First-principles data

[HSE06//r2SCAN+rVV10] Ge(100) 2×1 with each dimer OH-capped on one atom and H-capped on the other, the OH-capped atoms all on the same side of the row, and 3.1 Cl per nm² substituted for OH, 1.28 nm² surface cell (remark: r2SCAN+rVV10 missed its lab check on level shifts): highest occupied level of the slab's upper half (relative to vacuum) = -6.16 eV, lowest unoccupied level of the slab's upper half (relative to vacuum) = -4.38 eV